Simulation summary

ordered SrRu2GeAs0.5P0.5 (Amm2, no. 38) was studied in AM05, where its calculated band-gap energy equals 0.00 eV. Within DFT-PBEsol, Hf4InB2P (P-6m2, no. 187) (in the unit cell of Nb4InB2P) is found to have an electron-phonon resistivity at 300 K of 27.8 μΩ·cm. CdAu2Al (P4/mmm, no. 123) was studied in DFT-PBEsol, where its elastic tensor component C13 equals 117.0 GPa, its elastic tensor component C33 equals 133.0 GPa, its elastic tensor component C44 equals 37.31 GPa, its Drude ħω_p (rms average over x, y and z) equals 7.625 eV, its ab-plane unscreened plasma frequency equals 7.794 eV and its unscreened plasma frequency along c equals 7.276 eV. Within MS-B86bl, PtSe (R3m, no. 160) is found to have a mean density of states in a window of roughly ±0.2 eV centred on E_F of 0.468 states/eV per atom. Within DFT-r2SCAN, BaSnF6 (R-3m, no. 166) (+1% strain applied along the [11-20] axis) is found to have a static dielectric constant of 8.6. MgPtRhIn (F-43m, no. 216) was studied in DFT-r2SCAN, where its heat of formation equals -0.68 eV per atom. Within DFT-PBEsol, zinc-blende GaN ((110) in-plane biaxial strain of +1.2%) is found to have a minimum optical phonon frequency ω_min at the Γ point (imaginary modes negative) of 512.8 1/cm, a mean high-frequency relative permittivity of 6.071 and an isotropically averaged refractive index n(λ → ∞) of 2.464. In experiments on unstrained GaN (zinc blende, F-43m), the electronic permittivity is 5.35 (single crystal, 300 K). In experiments on unstrained GaN (zincblende, F-43m), the refractive index is 2.5 (at 413 nm). In3AlAs2Sb2 (P3m1) (-1% uniaxial strain along [0001]) was studied in DFT-PBEsol, where its elastic strain energy equals 0.834 meV/atom and its σ_uniaxial (tensile > 0) equals -0.892 GPa. ScYN2 (Pmmn, no. 59) was studied in DFT-HSE06, where its calculated E_g^dir equals 1.018 eV. Within DFT-PBEsol, SrCr2Sb2 (P-3m1) is found to have a magnetization M of 1.59 μB/atom. Within DFT-PBEsol, Ba3Ti2Se6 (I4/mmm, no. 139) is found to have a heat of formation of -1.62 eV per atom. Within DFT-PBEsol, AgGaSe2O8 (C2/m, no. 12) (in the unit cell of AgInSe2O8) is found to have a calculated band-gap energy of 0.82 eV. CaHgO2 (P63/mmc) was studied in DFT-HSE06, where its calculated E_g^dir equals 4.037 eV, its hole effective mass (harmonic mean over directions) equals 1.188 m_0, its modulus of rigidity (Hill average) equals 20.33 GPa, its isotropic Young's modulus in the Voigt–Reuss–Hill (VRH) scheme equals 55.78 GPa, its elastic tensor component C11 equals 96.76 GPa and its elastic tensor component C12 equals 34.97 GPa. Within DFT (LDA), Fr2RhF5 (P4/mmm) (-3% biaxial strain in the (001) plane, other dimensions held) is found to have a magnetization M of 0.04 μB/atom. RuRh3 (P-6m2, no. 187) was studied in AM05, where its atomic volume equals 13.4 Å^3/atom. Within MS1, Hf2ZrTi3N6 (C2/m, no. 12) is found to have an atomic volume of 10.7 Å^3/atom. Within r²SCAN+D3(BJ)-ATM, Zn3MoO6 (R3, no. 146) ((0001) in-plane biaxial strain of +2%) is found to have a minimum optical phonon frequency ω_min at the Γ point (imaginary modes negative) of 61.61 1/cm, a mean high-frequency relative permittivity of 5.254, an isotropically averaged refractive index n(λ → ∞) of 2.292 and an optical anisotropy Δn (n_e − n_o) of -0.154. TaMoSi (Cmcm, no. 63) was studied in DFT-HSE06, where its calculated band-gap energy equals 0.00 eV. Within PET-OMat-S (machine-learned potential), Al5P2As2Bi (R3m, no. 160) is found to have a modulus of rigidity (Hill average) of 34.28 GPa, an isotropic Young's modulus in the Voigt–Reuss–Hill (VRH) scheme of 87.10 GPa, an elastic tensor component C11 of 109.4 GPa, an elastic tensor component C12 of 40.02 GPa, an elastic tensor component C13 of 35.62 GPa and an elastic tensor component C33 of 128.2 GPa. ZrTaO4F (P222_1, no. 17) was studied in TM, where its atomic volume equals 13.3 Å^3/atom. Within DFT-PBEsol, ordered Mg0.5Zn0.5Hf0.5Ti0.5N2 (P2/m, no. 10) ((001) in-plane biaxial strain of +1.2%) is found to have an elastic strain energy of 4.165 meV/atom and an average of the two in-plane principal stresses (tension taken as positive) of 5.253 GPa. Ti6CuRu2Zn3 (Cmmm, no. 65) was studied in DFT-PBEsol, where its heat of formation equals -0.35 eV per atom. Within PET-MAD-S 1.6 (machine-learned potential), Ge3Si (Pmma) (remark: without LO-TO splitting) is found to have a highest-frequency Γ mode without LO–TO splitting of 391 1/cm. Within DFT-r2SCAN, PbGe4C (I-4m2) (at 3 GPa) is found to have a unit-cell parameter a of 3.799 Å, a c-axis length of 17.11 Å, a D_calc of 6.858 g/cm^3, an avg. NN distance r_NN of 2.311 Å and a ⟨d_NN⟩ (Pb site, 4-fold coordination) of 2.625 Å.